Task: estimate the r2SCAN result for AlCu₅ [Amm2].
Answer: ⟨q_Bader⟩(Cu) -0.29 e and ⟨q_Bader⟩(Al) 1.45 e

Task: estimate the r2SCAN result for GaPd₄ [Fdd2].
Answer: ⟨q_Bader⟩(Pd) -0.18 e and ⟨q_Bader⟩(Ga) 0.71 e